Computed values

Compound	Symmetry	Case	Functional	Remark	Result
HfSn2SSe5	Cm	sheet, 1 layer	PET-OMat-S+D3(BJ) (machine-learned potential)	-	formation energy -0.6 eV/atom
AlBN2	#115	lead substitutional on aluminum, 1 in 8	PBE+D3	-	net spin moment of the cell 1 μB; largest spin moment on one atom 0.340 μB
Cs2Rb2WSeO6	#143	-	DFT-LDA	-	density 4.887 g/cm³; mean distance to the nearest neighbour 2.134 Å; lattice constant a 6.404 Å; lattice constant c 7.611 Å; mean distance from Cs to its 6 nearest neighbours 3.064 Å; mean distance from Rb to its 6 nearest neighbours 2.899 Å
TiHfCN	#160	tantalum substitutional on hafnium, 1 in 7	r2SCAN meta-GGA	-	density of states within about 0.4 eV of the Fermi level 0.288 states/eV per atom
rutile GeO2	P42/mnm	(100) surface, 4.4 Å film	GGA-PBE	doubtful: it includes the strain energy of another functional's geometry	surface energy 0.8 J/m2
Cu3Se2	#8	-	WC	doubtful	density of states within about 0.4 eV of the Fermi level 0.574 states/eV per atom
Na3PSe4	#114	-	revPBE	-	mean electron effective mass 0.62 m_e
Na3In2CoO6	#12	-	HSE06 hybrid DFT	-	theoretical band gap 4.2 eV